Computed values

Task: estimate the HSEsol result for Li3LuO3 (R-3).
Answer: E_f -2.56 eV atom⁻¹